First-principles data

compound  symmetry  case  theory  log10 of Nb's tracer diffusion coefficient (or its upper limit) at 1500 K with 2% of its sites empty, in dynamics under a universal potential [cm²/s]  activation energy of Nb's diffusion with 2% of its sites empty, in dynamics under a universal potential [eV]
Nb8Mn  I4/mmm  element: Nb, temperature: 1500, vacancies: 2  PET-OMat, by classical dynamics  -6.56  0.78